First-principles data

compound & case & method & remark & result \\
\hline
the aqueous cleavage of the Si-O bond of SiF3-OSiH3 (a cluster model of SiO2) by OH⁻ with N(CH3)4⁺ & 3 further explicit waters, etchant at 1 mol/L, its parts already together, associative path & PBE0-D3(BJ)/SMD//B3LYP-D4 & this method missed its lab check & Gibbs free energy of the fourth transition state (Si-O bond cleavage) relative to the separated reactants at 25 °C -11.6 kJ/mol; G(product complex) − G(separated reactants) at 25 °C -70.2 kJ/mol \\
acid hydrolysis of the Si–C bond in Si(OH)$_3$-CH$_2$SiH$_3$ (a cluster model of SiC or SiCO) by H$_3$O⁺ in aqueous solution & 3 more waters included explicitly, 1 mol dm⁻³ etchant, proceeds dissociatively & PBE0-D3(BJ)/SMD//B3LYP-D4 & this method missed its lab check; no saddle was found, so a constrained structure stands in for it; probably too high, as the hydronium must stay beside the bond & relative Gibbs energy of TS4 (Si-O bond forming, 25 °C, separated reactants = 0) 124.1 kJ/mol \\